Compound & System & Method & ¹⁴N principal hyperfine coupling constant (smallest in magnitude) [MHz] & Nitrogen-14 hyperfine interaction tensor eigenvalue with the middle absolute value [MHz] & Largest-magnitude principal value of the ¹⁴N hyperfine tensor [MHz] & Core spin-polarisation contribution to the ¹⁴N Fermi contact term [MHz] \\
\hline
AlN & Al-site Zr paired with an Al vacancy defect, charge 0, spin 1, about Cs symmetry, nucleus: N with 2 Al at 1.81 Å and 1 Zr at 1.95 Å, 3.31 Å from the atom with the most spin & HSE & 1.34 & 1.69 & 4.38 & -1.01 \\